Hg5Se3Te3Zn (No. 8) by r2SCAN meta-GGA → average distance between Hg and its 4 nearest neighbours 2.756 Å
HgMg4Se2Te6Zn3 (No. 8) by DFT (PBE) → average distance between Hg and its 4 nearest neighbours 2.827 Å, average distance between Zn and its 4 nearest neighbours 2.654 Å
CdHg5S4Se4Zn2 (No. 38) by r2SCAN meta-GGA → average distance between Hg and its 4 nearest neighbours 2.618 Å